PET-OMAD-S (machine-learned potential) predicts that K4ZnCdPbSn (Cm) has a bulk modulus of 14 GPa.
PET-OMat-S (machine-learned potential) predicts that In2Ga2PSb3 (P3m1, No. 156) has a bulk modulus of 43 GPa.
PBEsol gives B8N3P4As (Pmm2, No. 25) a bulk modulus of 204 GPa.
SevenNet-0 (machine-learned potential) predicts that RbNaCdSe2 (Cccm) has a bulk modulus of 14 GPa.
PBEsol gives SrCa4S5 (C2/m) a bulk modulus of 59 GPa.
PBEsol gives CoAu2AgIn (P3m1, No. 156) a bulk modulus of 120 GPa.
PBEsol gives Hf4TiN4 (I4/m) a bulk modulus of 240 GPa.
rVV10 gives CdMn2Br6 (P-31m, No. 162) a bulk modulus of 24 GPa.
BEEF-vdW predicts that AgIn2SbTe2 (I-4m2, No. 119) has a bulk modulus of 33 GPa.
r2SCAN gives Cs2Ca2PSb (P4mm, No. 99) a bulk modulus of 20 GPa.
PBEsol predicts that Hf3IrAl3Si2 (P-62m, No. 189) has a bulk modulus of 155 GPa.
PET-OMat-S (machine-learned potential) predicts that ordered PbS0.6Se0.4 (C2/m, No. 12) has a bulk modulus of 49 GPa.